{"formula": "Sr₃Ag₂Zn₂P₄", "sg": "P3̄m1", "case": "point defect Vac_P (q = 0) (4-fold site), 33-atom host supercell, chemical potentials taken from the elemental phases", "xc": "GGA-PBEsol", "E_form [eV]": 2.84}